Calculated properties

gaseous SiMe3(StBu), name: (tert-butanethiolato)trimethylsilane / PBE0-D3(BJ)//ωB97X-D3(BJ) (remark: not checked against measurements) / vertical ionization energy 8.23 eV / adiabatic ionization energy 7.95 eV / adiabatic electron affinity (the anion is in loosely held pieces) 0.12 eV / anion vertical detachment energy (the anion is in loosely held pieces) 2.78 eV
gaseous MoCp2Me2, name: bis(cyclopentadienyl)dimethylmolybdenum / PBE0-D3(BJ)//ωB97X-D3(BJ) (remark: not checked against measurements) / vertical ionization energy 5.98 eV / adiabatic ionization energy 5.78 eV / adiabatic electron affinity 0.11 eV / anion vertical detachment energy 0.95 eV
gaseous SH, name: sulfanyl radical / CCSD(T)//ωB97X-D3(BJ) (remark: not checked against measurements) / vertical ionization energy 10.36 eV / adiabatic ionization energy 10.34 eV / vertical electron affinity 2.25 eV / anion vertical detachment energy 2.25 eV
gaseous AlH, name: aluminium monohydride / CCSD(T)//ωB97X-D3(BJ) / vertical ionization energy 8.30 eV / adiabatic ionization energy 8.29 eV
gaseous CF3NF2, name: pentafluoromethylamine / ωB97M-V//ωB97X-D3(BJ) / vertical ionization energy 12.53 eV / adiabatic ionization energy 11.25 eV
gaseous Pd(allyl)H, name: (allyl)hydridopalladium / B2GP-PLYP-D3(BJ)//ωB97X-D3(BJ) (remark: not checked against measurements) / vertical ionization energy 8.44 eV / adiabatic ionization energy (the cation is rearranged) 6.95 eV / vertical electron affinity 0.51 eV / adiabatic electron affinity 0.77 eV / anion vertical detachment energy 1.15 eV
gaseous La(iPrCp)3, name: tris(isopropylcyclopentadienyl)lanthanum / B2GP-PLYP-D3(BJ)//ωB97X-D3(BJ) (remark: not checked against measurements) / vertical ionization energy 6.98 eV / adiabatic ionization energy (the cation is rearranged) 6.98 eV / adiabatic electron affinity (the anion is rearranged) 0.32 eV / anion vertical detachment energy (the anion is rearranged) 0.39 eV
gaseous AlH(OMe)2, name: hydridodimethoxoaluminium / r²SCAN-D4//ωB97X-D3(BJ) (remark: not checked against measurements) / vertical ionization energy 9.56 eV / adiabatic ionization energy 9.40 eV
gaseous SiCl3(NH2), name: aminotrichlorosilane / r²SCAN-D4//ωB97X-D3(BJ) (remark: not checked against measurements) / vertical ionization energy 10.17 eV / adiabatic ionization energy 9.73 eV / adiabatic electron affinity 0.52 eV / anion vertical detachment energy 2.65 eV
gaseous SiMe(NH2)2, name: diamido(methyl)silicon / CCSD(T)//ωB97X-D3(BJ) (remark: not checked against measurements) / vertical ionization energy 6.80 eV / adiabatic ionization energy 5.42 eV / vertical electron affinity 0.26 eV / adiabatic electron affinity 0.82 eV / anion vertical detachment energy 1.67 eV
gaseous ZrCl3(OMe), name: trichloro(methoxo)zirconium / r²SCAN-D4//ωB97X-D3(BJ) (remark: not checked against measurements) / vertical ionization energy 10.50 eV / adiabatic ionization energy 10.25 eV / vertical electron affinity 0.24 eV / adiabatic electron affinity 0.96 eV / anion vertical detachment energy 1.78 eV
gaseous IrCl2, name: iridium dichloride / r²SCAN-D4//ωB97X-D3(BJ) (remark: not checked against measurements) / vertical ionization energy 9.73 eV / adiabatic ionization energy 9.72 eV / vertical electron affinity 2.78 eV / adiabatic electron affinity 2.88 eV / anion vertical detachment energy 3.01 eV
gaseous MoO(Me-amd), name: (N,N'-dimethylacetamidinato)oxomolybdenum / ωB97M-V//ωB97X-D3(BJ) (remark: not checked against measurements) / vertical ionization energy 6.60 eV / adiabatic ionization energy 6.23 eV
gaseous InMeF2, name: difluoro(methyl)indium / PBE0-D3(BJ)//ωB97X-D3(BJ) (remark: not checked against measurements) / vertical ionization energy 11.42 eV / adiabatic ionization energy 10.42 eV / vertical electron affinity 0.36 eV / adiabatic electron affinity 1.40 eV / anion vertical detachment energy 2.37 eV
gaseous HfF2(NH2), name: amidodifluorohafnium / r²SCAN-D4//ωB97X-D3(BJ) (remark: not checked against measurements) / vertical ionization energy 7.52 eV / adiabatic ionization energy 7.21 eV / vertical electron affinity 0.58 eV / adiabatic electron affinity 0.59 eV / anion vertical detachment energy 0.89 eV
gaseous CHBrI2, name: bromodiiodomethane / ωB97M-V//ωB97X-D3(BJ) / vertical ionization energy 9.36 eV
gaseous HfCp2H, name: bis(cyclopentadienyl)hydridohafnium / PBE0-D3(BJ)//ωB97X-D3(BJ) (remark: not checked against measurements) / vertical ionization energy 5.75 eV / adiabatic ionization energy 5.67 eV
gaseous LaCp2, name: bis(cyclopentadienyl)lanthanum / r²SCAN-D4//ωB97X-D3(BJ) (remark: not checked against measurements) / vertical ionization energy 4.68 eV / adiabatic ionization energy 4.72 eV / vertical electron affinity 0.40 eV
gaseous GaF(OH), name: fluoro(hydroxo)gallium / r²SCAN-D4//ωB97X-D3(BJ) (remark: not checked against measurements) / vertical ionization energy 9.66 eV / adiabatic ionization energy 8.61 eV / vertical electron affinity 1.85 eV / adiabatic electron affinity 2.36 eV / anion vertical detachment energy 2.81 eV
gaseous SnF3I, name: trifluoroiodotin / CCSD(T)//ωB97X-D3(BJ) (remark: not checked against measurements) / vertical ionization energy 11.14 eV / adiabatic ionization energy 10.63 eV / adiabatic electron affinity 2.54 eV
gaseous Sn(OtBu)4, name: tetrakis(tert-butoxo)tin / ωB97M-V//ωB97X-D3(BJ) (remark: not checked against measurements) / vertical ionization energy 9.41 eV / adiabatic ionization energy (the cation is rearranged) 8.28 eV / adiabatic electron affinity 0.95 eV / anion vertical detachment energy 2.55 eV
gaseous ZnEt(SH), name: ethyl(sulfanyl)zinc / CCSD(T)//ωB97X-D3(BJ) (remark: not checked against measurements) / vertical ionization energy 9.43 eV / adiabatic ionization energy 9.12 eV / adiabatic electron affinity 0.06 eV / anion vertical detachment energy 0.96 eV
gaseous InH(OMe), name: hydrido(methoxo)indium / CCSD(T)//ωB97X-D3(BJ) (remark: not checked against measurements) / vertical ionization energy 7.85 eV / adiabatic ionization energy 6.97 eV / vertical electron affinity 1.41 eV / adiabatic electron affinity 1.88 eV / anion vertical detachment energy 2.18 eV
gaseous Ga(OEt)3, name: triethoxogallium / r²SCAN-D4//ωB97X-D3(BJ) (remark: not checked against measurements) / vertical ionization energy 8.97 eV / adiabatic ionization energy 8.79 eV / adiabatic electron affinity 0.89 eV / anion vertical detachment energy 2.04 eV